Calculated properties

We ran r2SCAN meta-GGA on Ag3SiS4 in Pmn21, no. 31 (remark: metallic, and in good metals electrons carry most of the heat) and found that its B/G is 5.21, its longitudinal sound velocity v_L is 3.92 km s⁻¹, its transverse sound velocity is 1.53 km s⁻¹, its average sound velocity is 1.74 km s⁻¹, its Θ_D is 186 K and its minimum lattice thermal conductivity κ_min is 0.50 W/m·K.